DFT results

PBEsol predicts that SrZrRu6Si4 in P6/mmm, No. 191 (at 2 GPa) has a (V − V0)/V0 of -0.995 %.
PBEsol predicts that LaScO3 in I4/mcm, No. 140 (at 2.5 GPa) has a (V − V0)/V0 of -1.446 %.
PBE+D3(BJ) gives Ga4TeSe3 in P3m1 (at 2 GPa) a (V − V0)/V0 of -5.452 %.
PBE predicts that CrAl3O6 in R3, No. 146 (at 1.5 GPa) has a (V − V0)/V0 of -0.658 %.
PBE gives BaSrOSe in P4/mmm (at 2 GPa) a (V − V0)/V0 of -3.811 %.
r2SCAN gives ZrMo3N4 in P-3m1, No. 164 (at 12 GPa) a (V − V0)/V0 of -3.386 %.
PBE predicts that Co2PdPtCu4 in P4mm, No. 99 (at 10 GPa) has a (V − V0)/V0 of -5.206 %.
PBEsol gives ordered K0.5Li0.5O4I in R-3m, No. 166 (at 5 GPa) a (V − V0)/V0 of -14.12 %.
rev-vdW-DF2 gives GeSi2C2 in R3m, No. 160 (at 3 GPa) a (V − V0)/V0 of -3.921 %.
PBE predicts that Li2SrTa2S7 in I4/mmm (at 8 GPa) has a (V − V0)/V0 of -13.33 %.
PBEsol gives Ca4BiAs in I4mm (at 2 GPa) a (V − V0)/V0 of -4.838 %.
PBE+D3(BJ) predicts that NbMo3S7Se in P3m1, No. 156 (at 4 GPa) has a (V − V0)/V0 of -5.827 %.
PBEsol gives MoSiC2 in P3m1, No. 156 (at 8 GPa) a (V − V0)/V0 of -3.250 %.
PBEsol predicts that HfV in P-6m2, No. 187 (at 20 GPa) has a (V − V0)/V0 of -12.68 %.
PBEsol predicts that LuCrO3 in Pnma, No. 62 (at 9 GPa) (remark: not the ground state) has a (V − V0)/V0 of -3.831 %.
rev-vdW-DF2 predicts that MoReTe4 in P-6m2, No. 187 (at 2 GPa) has a (V − V0)/V0 of -5.165 %.
PBEsol predicts that VFeC in P3m1, No. 156 (at 2 GPa) has a (V − V0)/V0 of -0.851 %.
r2SCAN+rVV10 gives In8WSSe6 in P3m1, No. 156 (at 1 GPa) a (V − V0)/V0 of -2.803 %.
PBEsol predicts that hcp Tc in P63/mmc, No. 194 (at 5 GPa) has a (V − V0)/V0 of -1.458 %.
r2SCAN gives Mo2Ru3 in P-3m1, No. 164 (at 10 GPa) a (V − V0)/V0 of -3.134 %.
r2SCAN predicts that Sr2NbWO6 in P4/m (at 8 GPa) has a (V − V0)/V0 of -3.824 %.
r2SCAN+D3(BJ) predicts that In2Ga2N3As in P3m1, No. 156 (at 2 GPa) has a (V − V0)/V0 of -2.782 %.
PBE predicts that Ti6GaPb in P-6m2, No. 187 (at 4 GPa) has a (V − V0)/V0 of -3.272 %.
LDA predicts that ordered Hf0.5Ti0.5O2 in I-4m2, No. 119 (at 20 GPa) has a (V − V0)/V0 of -8.592 %.